DFT results

LDA gives monoclinic ZrCl₄ (P2/c, monoclinic) (applied [010]–[001] shear of +1.5%) a strain energy per atom of 0.209 meV/atom and a shear stress τ of 0.176 GPa.
MACE-MPA-0 (machine-learned potential) gives monoclinic Ta₂ScYO₈ (P2, monoclinic) (uniaxially strained by +1.6% along [010], zero transverse strain) a strain energy per atom of 1.938 meV/atom and a uniaxial stress (tension positive) of 3.082 GPa.
PBE predicts that orthorhombic Zr₂HfBa₃O₉ (Cmmm, orthorhombic) (under biaxial strain of +1% in the (001) plane, other dimensions fixed) has a strain energy per atom of 3.133 meV/atom and a mean in-plane normal stress in the tension-positive convention of 3.546 GPa.
PET-OMAD-S (machine-learned potential) predicts that monoclinic GeSiO₄ (P2/c, monoclinic) (+1% (001) biaxial strain) has a strain energy per atom of 2.656 meV/atom and a mean in-plane normal stress in the tension-positive convention of 4.930 GPa.